When Ni at the Σ5 (210)[001] symmetric tilt grain boundary in fcc Ag (substituting for Ag 3.2 Å from the boundary plane, one solute atom per 0.75 nm²) is calculated with r2SCAN (remark: this method missed its lab check), the segregation energy relative to a substitutional site in bulk Ag (negative = favorable segregation) is -0.03 eV.